First-principles data

r2SCAN gives the Si_Y defect in cubic Y2O3 (No. 206) (6-fold O-coordinated Y site, mean distance 2.28 Å, total magnetic moment 0 μB for q = +1 and 1 μB for q = 0) (remark: one charge is never the lowest (negative U); the host also self-traps holes; such energies were too low in their lab check) a vertical emission energy if radiative (hole capture at charge 0) of 3.05 eV.
HSE06 predicts that the (Be_Ga–Mg_Ga) defect complex in wurtzite GaN (net spin moment: 1 μB for charge -1, 0 μB for charge -2) (remark: the pair isn't bound at some charges; such energies were too low in their lab check) has a vertical emission energy if radiative (electron capture at charge -1) of 1.59 eV and a vertical photoionization energy (hole release from charge -1) of 1.62 eV.
r2SCAN gives Al on C's site in 4H-SiC (P63mc) (on the quasi-cubic site of C, net spin 0 μB at charge +5 and 1 μB at charge +4) (remark: it has rearranged away from the named sites; an unsure charge correction; one charge would lose its carrier to a band; such energies were too low in their lab check) a vertical emission energy if radiative (electron capture at charge +5) of 2.54 eV and a vertical photoionization energy (hole release from charge +5) of 0.07 eV.
HSE06 predicts that the As_O defect in α-Al2O3 (net spin moment: 1 μB for charge 0, 0 μB for charge -1) (remark: such energies were too low in their lab check) has a vertical emission energy if radiative (electron capture at charge 0) of 2.30 eV, a vertical photoionization energy (electron release from charge -1) of 4.63 eV, a vertical emission energy if radiative (hole capture at charge -1) of 3.48 eV and a vertical photoionization energy (hole release from charge 0) of 5.82 eV.
DD-r²SCAN predicts that the Au_Hf defect in ordered Hf0.5Zr0.5O2 (No. 7) (net spin moment: 0 μB for charge -1, 1 μB for charge -2) (remark: the host also self-traps holes; such values missed their lab check) has a vertical emission energy if radiative (hole capture at charge -2) of 1.96 eV and a vertical photoionization energy (hole release from charge -1) of 4.62 eV.
HISS gives Pt on Al's site in wurtzite AlN (P63mc) (net spin 2 μB at charge -1 and 1 μB at charge -2) (remark: such values missed their lab check) a vertical emission energy if radiative (electron capture at charge -1) of 1.69 eV, a vertical photoionization energy (electron release from charge -2) of 3.35 eV, a vertical emission energy if radiative (hole capture at charge -2) of 3.27 eV and a vertical photoionization energy (hole release from charge -1) of 4.93 eV.
DD-r²SCAN predicts that the (W_Hf–V_Hf) defect complex in monoclinic HfO2 (net spin moment: 1 μB for charge -1, 0 μB for charge -2) (remark: one charge is never the lowest (negative U); such values missed their lab check) has a vertical emission energy if radiative (electron capture at charge -1) of 2.92 eV and a vertical photoionization energy (electron release from charge -2) of 6.09 eV.
r2SCAN gives the (Ge_Si–Sn_Si) defect complex in quartz (SiO2) (No. 154) (net spin moment: 0 μB for charge 0, 1 μB for charge -1) (remark: the same atoms are lower as another defect; such energies were too low in their lab check) a vertical emission energy if radiative (electron capture at charge 0) of 0.13 eV, a vertical photoionization energy (electron release from charge -1) of 3.49 eV, a vertical emission energy if radiative (hole capture at charge -1) of 3.12 eV and a vertical photoionization energy (hole release from charge 0) of 6.48 eV.